| crystal | space group | theory | bulk modulus [GPa] |
|---|---|---|---|
| Na2C2O4N8·3H2O | C2, no. 5 | DFT-r2SCAN | 24 |